Simulation summary

amorphous InGaZnO4 of low density (5.24 g/cm³), In atom (bonded to 5 O; 3.74 Å from the defect) at an O vacancy holding one H (charge +1; as H on metal; the missing O was bonded to 1 In, 1 Ga and 1 Zn; nearest metals In at 2.1 Å, Zn at 2.4 Å, Ga at 3.3 Å, In at 3.5 Å and Zn at 3.7 Å) | HSE06 on r2SCAN geometries (remark: such values missed their lab check, which had only other elements; a learned potential made the glass; includes a lasting rearrangement of the glass) | C_Q(¹¹⁵In) 269 MHz